When gaseous Co(CO)(NO)(NMe3) (name: carbonyl(nitrosyl)(trimethylamine)cobalt) is calculated with G0W0@ωB97X-D3(BJ)//ωB97X-D3(BJ) (remark: not checked against measurements; spin-contaminated), the binding energy of the occupied level numbered 25 from the HOMO, degenerate sets counted once is 17.0 eV, the binding energy of the occupied level numbered 26 from the HOMO, degenerate sets counted once is 17.4 eV, the binding energy of the occupied level numbered 27 from the HOMO, degenerate sets counted once is 18.4 eV, the binding energy of the occupied level numbered 28 from the HOMO, degenerate sets counted once is 19.5 eV, the binding energy of the occupied level numbered 29 from the HOMO, degenerate sets counted once is 20.9 eV and the binding energy of the occupied level numbered 30 from the HOMO, degenerate sets counted once is 21.4 eV.